First-principles data

At the r²SCAN+rVV10 level, RhCsS2 in R3m shows a heat of formation of -0.96 eV per atom. According to GGA-PBEsol, PdFeLa2Ge4 in Amm2 (spins ferromagnetic) has a net magnetic moment μ of 0.11 μ_B/atom. At the PET-MAD-S 1.6+D3(BJ) (machine-learned potential) level, ordered GaTe0.5S0.5 in R3m shows a mean atomic volume of 25.6 Å³ per atom. At the GGA-PBEsol level, NiPdBa2Sb2 in P-6m2 (+1.2% biaxial strain in the (0001) plane) shows a calculated VBM–CBM gap of 0.00 eV. At the SCAN+rVV10 level, Cr2Ru3Rh3Hg4 in Pmmm (remark: doubtful) shows a net magnetic moment μ of 0.44 μ_B/atom. At the HSE level, SnCu2BaGe in I4mm (+1.2% biaxial strain in the (001) plane) shows a DOS within ~0.2 eV of EF of 0.339 states/eV per atom, an elastic strain energy of 2.123 meV per atom and a mean in-plane normal stress in the tension-positive convention of 1.221 GPa. At the AM05 level, SnPb4Se3Te2 in I4mm (-1% biaxial strain in the (001) plane) shows a calculated direct gap Eg,dir of 0.463 eV. At the r²SCAN level, FePd2Ni in P4/mmm (+2% biaxial strain in the (001) plane, other dimensions held) shows a net magnetic moment μ of 1.22 μ_B/atom.